DFT results

[r2SCAN+rVV10] K2TiO3 (space group Cmcm): formation energy from the elements = -2.7 eV atom⁻¹; vs measured: formation enthalpy -2.781 eV/atom
[a fit to the RPA's screening (on r2SCAN's bands)] YZnPO (space group R-3m): screening parameter = 1.34 Å⁻¹
[DFT (r2SCAN)] Zr₂Co₂Ga (space group Immm): root mean square Fermi velocity = 3.67 10⁵ m/s, ωp (E ∥ a) = 4.37 eV, b-axis plasma energy ħω_p = 2.94 eV, unscreened plasma frequency along c = 3.96 eV
[DFT (r2SCAN)] ScNi₃Ga₂ (space group P6₃/mmc), (10-14) facet (remark: on (10−14), N next to Sc, H to Ni and Sc): r²SCAN barrier height ΔE‡ for dissociating adsorbed NH₃ = 0.85 eV, NH₃ dissociation TS energy (r2SCAN) = -0.358 eV